Computed values

When the (110) surface of HfSi [Pnma] (outer planes as cut: Si/Hf/Hf/Si at depths of 0.0/0.4/0.9/1.4 Å, axes: 6.9 × 3.8 × 5.2 Å) is calculated with rev-vdW-DF2 (remark: not checked against measurements), the work function Φ is 4.22 eV.
We ran scalar-relativistic MP2 on the Se + I system (two neutral atoms in free space) (lowest electronic state found, relative to the separate atoms) (remark: not checked against measurements) and found that its pair interaction energy at an interatomic distance of 2.4 Å is -2.145 eV.
When a perovskite (CaTiO$_{3}$)_8 cell with N occupying 2 of the O positions and 1 more left vacant (lowest arrangement found, stress-free, space group P1) is calculated with r2SCAN+rVV10 (remark: not checked against measurements), the nitrogen character of the valence-band-edge states is 0.45, the oxygen character of the valence-band-edge states is 0.41, the titanium character of the valence-band-edge states is 0.10 and the relative contribution of Ti orbitals to the CB edge is 0.95.
We ran r2SCAN+rVV10 on the etch step *OH + *OH → *O + H2O(g) (H2O forming from OH and a neighbouring OH; once the site has reacted with 2 HBr) on bare tetragonal SrTiO3(001), TiO2-ended (1.21 nm² cell) (remark: not checked against measurements; the initial surface may have a lower form) and found that its reaction energy including product desorption is 2.13 eV and its reaction energy to the adsorbed products, before desorption is 0.78 eV.
When Ni substituting for Al (NiAl) in YAl$_{3}$N$_{4}$ [Cm] (an ordered alloy, on the 2a site with 4 N neighbours at a mean 1.96 Å) is calculated with DFT-r2SCAN, the N$_{unpaired}$ (q = +3) is 0.0, the N$_{unpaired}$ (q = 0) is 3, the N$_{unpaired}$ (q = -1) is 2, the N$_{unpaired}$ (q = -2) is 1, the local magnetic moment on the Ni atom in charge state 0, within its PAW sphere is 1.71 μ_B and the local magnetic moment on the Ni atom in charge state -1, within its PAW sphere is 1.50 μ_B.
We ran ωB97M-V/SMD//B3LYP-D4 on the splitting of the Ge–H bond in GeH(GeH$_{3}$)$_{2}$–H (a cluster mimicking Ge) on reaction with HF under aqueous conditions (2 further explicit waters, etchant at 1 mol/L, direct path with no adduct) (remark: this method missed its lab check; ωB97M-V's barriers for Ge and SiGe are far above those from measured etch rates) and found that its effective activation Gibbs energy at 25 °C (maximum rise above the lowest preceding minimum, reactants included) is 153.7 kJ mol⁻¹, its log10 of the reaction rate per bond in 1/s from the Eyring equation at 25 °C with 1 M etchant is -14.1 and its log k$_{2}$ (Eyring, per bond, k$_{2}$ in M⁻¹ s⁻¹, 25 °C, infinite dilution) is -14.1.
When dissociation of adsorbed CH$_{3}$CNHCH$_{3}$ into adsorbed CH$_{3}$CNHCH$_{2}$ and an adsorbed H atom on Ni-terminated δ-Ni$_{2}$Si(100) (axes b < a < c) is calculated with r2SCAN+rVV10//rev-vdW-DF2 (remark: not checked against measurements), the Δ$_{r}$E for separately adsorbed species is 0.15 eV.
We ran RPBE//r2SCAN+rVV10 on the reaction O-MoOCl3* + H2O → O-MoCl3(OH)2* (addition across a double bond; following O-H* + MoOCl4 → O-MoOCl3* + HCl; the grafted Mo is bonded to one O of the surface) on α-cristobalite SiO2(101) with 4.9 single silanols per nm² (1.63 nm² cell) (remark: not checked against measurements) and found that its precursor-state adsorption energy before reaction (negative = bound) is -0.49 eV, its E(product) − E(separated reactants) is 0.61 eV and its best-site reaction energy, separated reactants to product (best of the sites found) is 0.55 eV.